Calculated properties

Within PBEsol on HSE06 geometries, magnesium incorporated on the zinc sublattice paired with a zinc-site vacancy (MgZn–VZn) in monoclinic IGZO (InGaZnO4) (space group P2/m, #10) (Ga and Zn ordered in rows, charge -1, spin 1/2, about C1 symmetry, nucleus: Zn with 4 O at 1.97 to 1.99 Å, 1.99 Å from the atom with the most spin) (remark: this charge is never the stable one) is found to have a ⁶⁷Zn electric quadrupole coupling e²qQ/h of 8.13 MHz and a N↑ − N↓ in the atom's Voronoi cell of 0.009 electrons.
Li on Zn's site next to a vacancy of Zn in wurtzite ZnO (space group P63mc) (charge -2, spin 1/2, about C1 symmetry, nucleus: Zn with 4 O at 1.93 to 1.98 Å, 1.97 Å from the atom with the most spin) was studied in PBEsol on HSE06 geometries, where its ⁶⁷Zn electric quadrupole coupling e²qQ/h equals 4.92 MHz and its N↑ − N↓ in the atom's Voronoi cell equals 0.019 electrons.